Compound; Space group; System; Theory; Nearest C–P separation [Å]; Nearest C–Mo separation [Å]; Distance from C to the nearest ideal Mo lattice site [Å]; C jump distance [Å]
MoP; P-6m2; C migration by the interstitial mechanism, at the highest saddle for diffusion within the (001) plane, C next to 2 P and 2 Mo; r2SCAN; 1.87; 1.90; 1.62; 1.86